Simulation summary

[PET-MAD-S 1.6 (machine-learned potential)] TaTiGe2Si2 (F222, #22): atomic volume = 15 Å³/atom
[PBE] CoAs2 (P2_1/c, #14), (010)-oriented surface, 8.7 Å slab (remark: doubtful): work function φ = 4.8 eV
[PBEsol] TlRbO (P4/nmm, #129), point defect Cl_O, substitution level 1/8 (remark: doubtful: the moment doesn't fit the electron count, so bands are partly filled on this k-mesh): total spin moment m_s of the cell = 0.552 Bohr magnetons, largest on-site spin moment = 0.034 Bohr magnetons
[LDA] InN, neutral point defect v_In, calculated in a cell of 36 atoms: total spin moment m_s of the cell = 2.997 Bohr magnetons, largest on-site spin moment = 0.650 Bohr magnetons